Bi₂SeS₂ in R-3m, #166; r2SCAN+rVV10; phonon thermal conductivity κph in the direction where it is highest, from the Boltzmann equation with r2SCAN at 300 K: 3.12 W m⁻¹ K⁻¹
Sn2Ge2O7 in P-1; r2SCAN+rVV10; formation enthalpy: -1.74 eV atom⁻¹
HoFe₂B₂ in I4/mmm, #139; Meep, on r2SCAN; wire-grid PER at 365 nm: 28.1 dB; transmittance of the wire-grid polariser at a wavelength of 365 nm: 65 %
CuIn₂PS₂ in I-4m2, #119; rev-vdW-DF2; net magnetic moment μ: 0.00 μB per atom
Y₅BS₄ (310) surface in I4/m, #87; r2SCAN meta-GGA; E_vac − EF: 2.58 eV
BaMo₄O₈(PO₄)₂ in I-42m, #121; r2SCAN+U; formation enthalpy: -2.29 eV atom⁻¹
Hf₂SnSb₃ in P2₁/m, #11; r2SCAN+rVV10; density: 9.95 g/cc; energy above the convex hull of competing phases: 15 meV atom⁻¹; E_coh: 4.66 eV atom⁻¹; density of states at the Fermi level: 0.30 per eV per atom
Na₃AlAs₂ in Ibam, #72; DD-r2SCANH with spin-orbit coupling; Eg^dir − Eg (DD-r2SCANH): 0.07 eV
anti-CdI2-type disilver fluoride; linear response in r2SCAN; λep (r2SCAN, with any SOC correction): 0.30
LuInO₃ in P6₃cm, #185; r2SCANh; computed bandgap: 3.16 eV
HfTa₃Ga₂ in P-6m2, #187; r2SCAN meta-GGA; atomic volume: 17.2 Å³/atom
Ag₂TeS₂ in C2/m, #12; r2SCAN+rVV10; density: 6.24 g/cc; energy above the convex hull of competing phases: 112 meV atom⁻¹; E_coh: 2.97 eV atom⁻¹; density of states at the Fermi level: 0.19 per eV per atom